DFT results

Crystal  System  Theory  Remark  Static dielectric constant perpendicular to c at fixed strain  κ_33 (static, fixed strain)
wurtzite GaN with Sr on 25% of the cation sites and Zr on 25% of the cation sites  stress-free, one quasi-random Ga24Sr12Zr12N48 cell  DFT (r2SCAN)  not checked against measurements  14.60  17.97